Calculated properties

| compound | space group | functional | result |
|---|---|---|---|
| C9H9F3N2O3S | P21 | r2SCAN+rVV10 | conduction-band density-of-states effective mass 22 m0; Nc at 300 K 2.5e+21 cm^-3; ΔE to next CB 0.00 eV; effective mass of a hole (m*h) 20 m0; m*_DOS,h 13 m0; effective DOS Nv (T = 300 K) 1.2e+21 cm^-3 |
| Ca2IrPtN | P4/mmm | r²SCAN | imaginary part of the dielectric constant due to interband transitions at 3 eV 6.7; imaginary part of the dielectric constant due to interband transitions at 5 eV 4.2 |
| Cs5Au4Br | Immm | r²SCAN | me* along a 0.48 m0; electron effective mass along b 0.49 m0; electron effective mass along c 1.4 m0 |
| BOS | P1 | HSE06 | calculated smallest direct gap 3.29 eV; calculated band gap with SOC 2.18 eV |
| La3MgN | Cmmm | r2SCAN+rVV10 | modulus of rigidity (G) 28.9 GPa; Young's modulus (Y) 72.9 GPa; Poisson's ratio 0.26; ρ 5.48 g/cc; incompressibility K 50.3 GPa; universal anisotropy index A^U 0.19 |
| C16H14ClNO | P21 | r2SCAN+rVV10 shifted to the HSE06 gap | direct absorption edge (α = 1 μm⁻¹) 5.06 eV; calculated onset energy in excess of the band gap Eg 0.06 eV; direct absorption edge (α = 10 μm⁻¹) 5.08 eV; direct absorption coefficient at 589 nm 0.00 per μm; ideal solar cell efficiency for a 0.5 μm thick absorber with direct absorption only 0.0 % |
| W3Cr | Fm-3m | r²SCAN | Bader partial charge averaged over W sites -0.14 e; Bader partial charge averaged over Cr sites 0.43 e |
| SrPt5Ge3 | Cmcm | r²SCAN | 400–700 nm absorption cross section per volume of a sphere in water in the small-particle limit 17 μm²/μm³; 700–1350 nm absorption cross section per volume of a sphere in water in the small-particle limit 5.6 μm²/μm³ |
| Ba3Ag4As4 | Immm | r2SCAN+rVV10 | imaginary part of the dielectric constant due to interband transitions at 3 eV 15; imaginary part of the dielectric constant due to interband transitions at 5 eV 6.6 |
| ScRu6Ga5 | Immm | r²SCAN | PDOS(EF) of scandium 3d orbitals per eV per atom of Sc 0.19; PDOS(EF) of ruthenium 4d orbitals per eV per atom of Ru 1.24; PDOS(EF) of gallium 4s orbitals per eV per atom of Ga 0.018; PDOS(EF) of gallium 4p orbitals per eV per atom of Ga 0.14 |
| KNbOI4 | C2 | r2SCAN+rVV10 | electron effective mass at 10° from the c axis 0.62 m0; CB effective mass me* at 10° from the a* direction 3.9 m0; electron effective mass along b 6.2 m0 |
| Zr2Al3Si2 | C2/m | r²SCAN | stiffness coefficient c11 251 GPa; stiffness coefficient c12 76.4 GPa; stiffness coefficient c13 69.2 GPa; stiffness coefficient c22 217 GPa; stiffness coefficient c23 96.0 GPa; stiffness coefficient c33 194 GPa |
| Mg3Fe4Mo6O24 | P-1 | r2SCAN+U | Mo–O nearest-neighbor distance 1.73 Å; Fe–O nearest-neighbor distance 1.97 Å; Mg–O nearest-neighbor distance 2.00 Å |
| Na2ScCrF8 | Cmmm | r2SCAN+U | E_f -3.44 eV per atom |
| Sn3Se2S2 | C2/m | r2SCAN+rVV10 | bulk elastic modulus 35 GPa |
| C12H11NO3 | P-1 | r2SCAN+rVV10 | conduction-band density-of-states effective mass 6.3 m0; Nc at 300 K 4e+20 cm^-3; ΔE to next CB 0.09 eV; effective mass of a hole (m*h) 5.5 m0; m*_DOS,h 5.7 m0; effective DOS Nv (T = 300 K) 3.4e+20 cm^-3 |